Relaxed structures from a DFT study of the reaction O-H* + AlMe3 → O-AlMe2* + CH4 (first ligand exchange) on hydroxylated hexagonal La2O3(0001), with 10.0 OH per nm²

They can include metastable forms and reference structures, such as a clean host or a free molecule. Learned potentials proposed many of the starting structures, and made any amorphous part.

A slab (AlC2H17La36O60), relaxed in r2SCAN+rVV10 with the first 45 atoms held:
116
Lattice="11.7859 0 0 -5.893 10.2069 0 0 0 27.5" pbc="T T F"
O 1.963 1.134 6
O 5.892 1.134 6
O 9.82 1.134 6
O -0.001 4.536 6
O 3.927 4.536 6
O 7.856 4.536 6
O -1.966 7.938 6
O 1.963 7.938 6
O 5.892 7.938 6
La -0.001 2.267 6.603
La 3.928 2.267 6.603
La 7.856 2.267 6.603
La -1.965 5.67 6.603
La 1.963 5.67 6.603
La 5.892 5.67 6.603
La -3.93 9.072 6.603
La -0.001 9.072 6.603
La 3.928 9.072 6.603
O 3.926 0 8.106
O 7.855 0 8.106
O 11.784 0 8.106
O 1.962 3.402 8.106
O 5.891 3.402 8.106
O 9.82 3.402 8.106
O -0.002 6.805 8.106
O 3.926 6.805 8.106
O 7.855 6.805 8.106
La 1.96 1.131 9.585
La 5.888 1.131 9.585
La 9.817 1.131 9.585
La -0.005 4.533 9.585
La 3.924 4.533 9.585
La 7.853 4.533 9.585
La -1.969 7.936 9.585
La 1.96 7.936 9.585
La 5.888 7.936 9.585
O -0.004 2.265 10.241
O 3.924 2.265 10.241
O 7.853 2.265 10.241
O -1.968 5.668 10.241
O 1.96 5.668 10.241
O 5.889 5.668 10.241
O -3.933 9.07 10.241
O -0.004 9.07 10.241
O 3.924 9.07 10.241
O 5.906 1.048 12.025
O 1.879 1.18 12.039
O 9.887 1.151 12.045
O 5.894 7.931 11.966
O 4.001 4.58 12.07
O 7.817 4.572 12.112
O -1.959 7.908 12.118
O 1.897 7.88 12.114
O -0.011 4.559 12.282
La 3.917 2.229 12.678
La 7.884 2.22 12.678
La 2.061 5.635 12.744
La 5.892 5.776 12.733
La -3.996 9.117 12.748
La -0.017 9.068 12.655
La 3.944 9.062 12.75
La -0.007 2.243 12.81
La -2.049 5.656 12.765
O 5.932 2.826 14.171
O 2.598 3.279 14.343
O 4.032 7.104 14.295
O 5.691 9.825 14.264
O 8.125 0.122 14.433
O 3.656 0.29 14.352
O 9.317 3.157 14.351
O -4.038 7.354 14.356
H 5.919 3.688 14.663
O -0.064 8.653 14.999
O 1.651 5.877 15.104
O 5.975 5.207 15.238
O -1.766 5.792 15.152
O 0.134 2.293 15.34
La 5.872 0.8 15.662
La 9.881 1.246 15.716
La 5.876 7.823 15.735
La 3.733 4.749 15.79
La 2.23 1.421 15.913
La 8.116 4.546 15.907
La 1.943 7.985 15.949
La -2.116 8.006 15.956
La 0.006 4.578 16.093
O 7.64 2.173 16.721
O 4.434 2.564 16.683
O -4.41 9.472 16.822
O 3.934 9.394 16.955
O -0.008 6.845 17.246
O 7.9 6.605 17.26
O 3.867 6.672 17.325
O -1.592 9.993 17.26
O -1.812 3.531 17.385
O 1.924 3.647 17.36
H 4.431 2.327 17.618
H 7.642 2.181 17.684
H 4.036 8.804 17.709
H -4.021 9.344 17.694
O 1.016 9.645 17.781
H 1.818 10.04 18.135
H 7.886 6.672 18.219
H -0.035 7.055 18.184
H -1.86 3.435 18.339
H 2.151 3.643 18.293
H 3.848 6.477 18.266
Al -0.586 9.863 18.693
H 5.871 2.232 19.153
H -1.671 7.559 19.435
C 5.483 1.368 19.711
C -1.051 8.341 19.891
H 4.519 1.684 20.132
H -0.178 7.832 20.32
H 6.149 1.248 20.575
H -1.62 8.714 20.751
